Formula & Symmetry & Method & Result \\
\hline
ZnCaO$_{2}$ & No. 152 & HSE06 & computed bandgap energy 4.0 eV \\
BaCrC & P4/nmm & r2SCAN+rVV10 & elastic stiffness constant C$_{11}$ 115 GPa; elastic stiffness constant C$_{12}$ 4.3 GPa; elastic stiffness constant C$_{13}$ 20.3 GPa; elastic stiffness constant C$_{33}$ 65.3 GPa; elastic stiffness constant C$_{44}$ 3.4 GPa; elastic stiffness constant C$_{66}$ 66.7 GPa \\